{"formula": "alpha-quartz SiO2", "case": "pair made of a carbon-on-silicon substitution and hydrogen at an interstitial site, charge +1, C1 symmetry, local vibrational mode: the 2nd highest of 6", "xc": "DFT-r2SCAN", "remark": "its lab check passed, but had no case like this", "harmonic vibrational wavenumber [cm^-1]": 1536, "vibrational frequency in the harmonic approximation with the defect's C labelled as ¹³C rather than ¹²C [cm^-1]": 1496, "harmonic vibrational frequency with ¹⁸O substituted for ¹⁶O at an O site 1.27 Å from the defect C atom [cm^-1]": 1521}
{"formula": "cubic diamond (C)", "case": "boron at an interstitial site, charge +1, Cs but nearly C2v symmetry, local vibrational mode: the 2nd highest of 2", "xc": "HSE06 at r²SCAN's lattice", "remark": "the structure may be metastable in r2SCAN", "harmonic vibrational wavenumber [cm^-1]": 1531}
{"formula": "otherwise H-passivated (110) surface of Si", "case": "band of the antisymmetric Si-Cl stretch of Cl bonded to Si (one mode per cell) at the reacting site after the step SiH2Cl2(g) → SiHCl2* + H* (at two bonded surface atoms (bare Si and bare Si)), 1.3 nm² cell", "xc": "rev-vdW-DF2", "remark": "the product may have lower forms", "ω_harm [cm^-1]": 529}
{"formula": "monoclinic HfO2", "sg": "P21/c", "case": "pair made of a magnesium-on-hafnium substitution and hydrogen at an interstitial site, charge -1, C1 symmetry, local vibrational mode: the highest of 3, mainly a stretch of O-H", "xc": "PBEsol at r²SCAN's lattice", "remark": "rough, as the stretch pulls hard on its neighbours", "harmonic vibrational wavenumber [cm^-1]": 2779}
{"formula": "4H-SiC", "case": "pair made of an oxygen-on-carbon substitution and oxygen at an interstitial site, 4H polytype, charge +2, Cs symmetry, local vibrational mode: the highest of 2, an asymmetric C-O-Si stretch", "xc": "HSE06 at r²SCAN's lattice", "harmonic vibrational wavenumber [cm^-1]": 1186}
{"formula": "AlN(10-10) fully covered with Al–NH2 and N–H groups (one adsorbate per top-layer Al or N)", "case": "band of the antisymmetric N-H stretch of weakly hydrogen-bonded NH2 bonded to Al and Hf (one mode per cell) at the reacting site after the step N-H* + Hf(NMe2)4 → N-Hf(NMe2)3* + HNMe2, 0.9 nm² cell", "xc": "r²SCAN+rVV10", "remark": "noisy force constants; the product may have lower forms", "ω_harm [cm^-1]": 3448, "vibrational wavenumber in the harmonic approximation with hydrogen exchanged for deuterium [cm^-1]": 2531}
{"formula": "ZrHfO4", "sg": "Pc", "case": "pair made of a strontium-on-hafnium substitution and hydrogen at an interstitial site, polar orthorhombic phase, Hf and Zr in alternate (001) planes, charge -1, C1 symmetry, local vibrational mode: the 2nd highest of 2, a bend or wag of H across its bond to O", "xc": "PBEsol at r²SCAN's lattice", "harmonic vibrational wavenumber [cm^-1]": 928}
{"formula": "alpha-Al2O3", "sg": "R-3c", "case": "pair made of a carbon-on-oxygen substitution and copper at an interstitial site, charge -1, C1 symmetry, local vibrational mode: the highest of 2", "xc": "HSE06 at r²SCAN's lattice", "remark": "its lab check passed, but had no case like this", "harmonic vibrational wavenumber [cm^-1]": 1029}
{"formula": "HfSiO4", "sg": "I41/amd", "case": "Al on Si's site next to interstitial H, charge 0, C1 symmetry, local vibrational mode: the highest of 4, mainly a stretch of O-H", "xc": "PBEsol at r²SCAN's lattice", "remark": "rough, as the stretch pulls hard on its neighbours", "harmonic vibrational wavenumber [cm^-1]": 3115}
{"formula": "Ge(100)-(2×1) with 0.5 ML OH and 0.5 ML H (one of each on every dimer, OH all on one side of the row)", "case": "band of the Hf-N stretch of N bonded to two C and Hf (mixed with the rock of CH3 bonded to N; 2 modes per cell) at the reacting site after the step O-H* + Hf(NMe2)4 → O-Hf(NMe2)3* + HNMe2, 1.3 nm² cell", "xc": "rev-vdW-DF2", "remark": "the product may have lower forms", "harmonic vibrational frequency (intensity-weighted average) [cm^-1]": 506}
{"formula": "gaseous RhH2Cl", "case": "name: chlorodihydridorhodium", "xc": "ωB97X-D3(BJ)", "remark": "a species has a lower, rearranged form", "mode 1 harmonic frequency (6 modes sorted low to high) [cm^-1]": 424, "mode 2 harmonic frequency (6 modes sorted low to high) [cm^-1]": 567, "mode 3 harmonic frequency (6 modes sorted low to high) [cm^-1]": 576, "mode 4 harmonic frequency (6 modes sorted low to high) [cm^-1]": 740, "mode 5 harmonic frequency (6 modes sorted low to high) [cm^-1]": 2325, "mode 6 harmonic frequency (6 modes sorted low to high) [cm^-1]": 2375}
{"formula": "beta-Ga2O3", "sg": "C2/m", "case": "carbon at an interstitial site, charge +4, Cs symmetry, local vibrational mode: the highest of 4 found about its light atoms, mainly a stretch of O-C", "xc": "HSE06 at r²SCAN's lattice", "remark": "its lab check passed, but had no case like this; further local modes may be missing", "harmonic vibrational wavenumber [cm^-1]": 1480}
{"formula": "β-Si3N4(0001) with 6.0 NH2 and 6.0 NH per nm²", "case": "gain peak (mostly the N-H stretch of hydrogen-bonded NH2 bonded to Si) in the infrared difference spectrum (after less before, reacting groups only, field normal to the surface, 20 cm-1 line width) of the step N-H* + Hf(NEtMe)4 → N-Hf(NEtMe)3* + HNEtMe, 1.5 nm² cell", "xc": "r²SCAN+rVV10", "remark": "such values missed their lab check in r2SCAN+rVV10; the product may have lower forms", "ω_harm [cm^-1]": 3385}
{"formula": "clean Si0.5Ge0.5(001)-2×1", "case": "gain peak (mostly the Si-H stretch of SiH bonded to two Ge and Si) in the infrared difference spectrum (after less before, reacting groups only, field normal to the surface, 20 cm-1 line width) of the step SiH2Cl2(g) → SiHCl2* + H* (at the two atoms of one dimer (bare Si and bare Si)), 2.5 nm² cell", "xc": "r²SCAN+rVV10", "remark": "the product may have lower forms", "ω_harm [cm^-1]": 2160}
{"formula": "hydroxylated wurtzite ZnO(0001) (5.6 bridging OH/nm²)", "case": "band of the bend of OH bonded to Mo and Zn (the lower in wavenumber of 2 such; one mode per cell) at the reacting site after the step O-H* + MoO2Cl2 → O-MoO2Cl* + HCl, 1.1 nm² cell", "xc": "rev-vdW-DF2", "remark": "such values missed their lab check in r2SCAN+rVV10; the slab has an unscreened polarization field; the product may have lower forms", "ω_harm [cm^-1]": 504}
{"formula": "bare Ru(0001)", "case": "band of the C-H stretch of CH3 bonded to N (the 3rd highest in wavenumber of 5 such; one mode per cell) at the reacting site after the step Hf(NMe2)4 → Hf(NMe2)3* + NMe2*, 1.0 nm² cell", "xc": "rev-vdW-DF2", "remark": "such values missed their lab check in r2SCAN+rVV10; the product may have lower forms", "ω_harm [cm^-1]": 2819}
{"formula": "gaseous HCNH", "case": "name: iminomethyl radical", "xc": "ωB97X-D3(BJ)", "mode 1 harmonic frequency (6 modes sorted low to high) [cm^-1]": 903, "mode 2 harmonic frequency (6 modes sorted low to high) [cm^-1]": 975, "mode 3 harmonic frequency (6 modes sorted low to high) [cm^-1]": 1189, "mode 4 harmonic frequency (6 modes sorted low to high) [cm^-1]": 1837, "mode 5 harmonic frequency (6 modes sorted low to high) [cm^-1]": 3052, "mode 6 harmonic frequency (6 modes sorted low to high) [cm^-1]": 3479}
{"formula": "baddeleyite (ZrO2)", "case": "silicon-on-zirconium substitution, charge 0, C1 symmetry, local vibrational mode: the 2nd highest of 3", "xc": "HSE06 at r²SCAN's lattice", "remark": "its lab check passed, but had no case like this; the structure may be metastable in r2SCAN", "harmonic vibrational wavenumber [cm^-1]": 867}
{"formula": "gaseous MoOS⁺", "case": "doublet, cation of: oxosulfidomolybdenum", "xc": "ωB97X-D3(BJ)", "mode 1 harmonic frequency (3 modes sorted low to high) [cm^-1]": 303, "mode 2 harmonic frequency (3 modes sorted low to high) [cm^-1]": 578, "mode 3 harmonic frequency (3 modes sorted low to high) [cm^-1]": 1118}
{"formula": "gaseous SiOI2⁺", "case": "doublet, cation of: diiodooxosilicon", "xc": "ωB97X-D3(BJ)", "mode 1 harmonic frequency (6 modes sorted low to high) [cm^-1]": 89, "mode 2 harmonic frequency (6 modes sorted low to high) [cm^-1]": 109, "mode 3 harmonic frequency (6 modes sorted low to high) [cm^-1]": 204, "mode 4 harmonic frequency (6 modes sorted low to high) [cm^-1]": 288, "mode 5 harmonic frequency (6 modes sorted low to high) [cm^-1]": 564, "mode 6 harmonic frequency (6 modes sorted low to high) [cm^-1]": 945}
{"formula": "cubic Sc2O3", "case": "pair made of a nitrogen-on-oxygen substitution and a scandium vacancy, charge +2, C1 symmetry, local vibrational mode: the highest of 3", "xc": "RPBE at r²SCAN's lattice", "remark": "its lab check passed, but had no case like this", "harmonic vibrational wavenumber [cm^-1]": 1283}
{"formula": "gaseous SeHCl⁺", "case": "doublet, cation of: chlorohydridoselenium", "xc": "ωB97X-D3(BJ)", "mode 1 harmonic frequency (3 modes sorted low to high) [cm^-1]": 524, "mode 2 harmonic frequency (3 modes sorted low to high) [cm^-1]": 853, "mode 3 harmonic frequency (3 modes sorted low to high) [cm^-1]": 2403}
{"formula": "wurtzite GaN", "sg": "P63mc", "case": "interstitial N, charge 0, Cs symmetry, local vibrational mode: the 2nd highest of 4, mostly of atoms other than the defect's N", "xc": "PBEsol at r²SCAN's lattice", "harmonic vibrational wavenumber [cm^-1]": 774}
{"formula": "hexagonal La2O3", "sg": "P-3m1", "case": "Al on La's site, charge 0, C3 but nearly C3v symmetry, local vibrational mode: the highest of 3, 2-fold degenerate", "xc": "HSE06 at r²SCAN's lattice", "remark": "its lab check passed, but had no case like this", "harmonic vibrational wavenumber [cm^-1]": 676}